{"formula": "(010)-oriented YWO4 surface", "sg": "Cmmm, #65", "case": "6.9 Å thick layer", "xc": "HSE06", "theoretical energy gap [eV]": 0.00}
{"formula": "(100)-oriented BaCaCdAsBi surface", "sg": "Cmc21, #36", "case": "4.6 Å thick layer", "xc": "HSE06", "theoretical energy gap [eV]": 1.29}
{"formula": "BeHg3Te4", "sg": "I-42m", "xc": "HSE06", "theoretical energy gap [eV]": 0.82}
{"formula": "Nb3TeI7", "sg": "P3m1, #156", "xc": "HSE06+D3(BJ)", "theoretical energy gap [eV]": 1.18}
{"formula": "(110)-oriented RhPd4Ni4 surface", "sg": "I4/mmm, #139", "case": "11.2 Å thick layer", "xc": "WC", "theoretical energy gap [eV]": 0.00}
{"formula": "Ti4IrRh", "sg": "P4/mmm, #123", "xc": "SG4", "theoretical energy gap [eV]": 0.00}
{"formula": "(100)-oriented Cu2AlTeSe2 surface", "sg": "Cmc21, #36", "case": "5.9 Å thick layer", "xc": "PBEsol", "theoretical energy gap [eV]": 0.00}
{"formula": "(100)-oriented Ba2CaS3 surface", "sg": "Immm, #71", "case": "4.3 Å thick layer", "xc": "TASK", "remark": "doubtful", "theoretical energy gap [eV]": 3.93}
{"formula": "(10-10)-oriented TiRhAs surface", "sg": "P-62m, #189", "case": "16.7 Å thick layer", "xc": "r²SCAN", "theoretical energy gap [eV]": 0.00}
{"formula": "Tl2CdTiO4", "sg": "I-4, #82", "xc": "HSE06", "theoretical energy gap [eV]": 3.11}
{"formula": "Y2OsNiSi4", "sg": "Pm, #6", "xc": "HSEsol", "theoretical energy gap [eV]": 0.00}
{"formula": "K2TiBrCl5", "sg": "I4mm", "xc": "PBEsol", "theoretical energy gap [eV]": 1.74}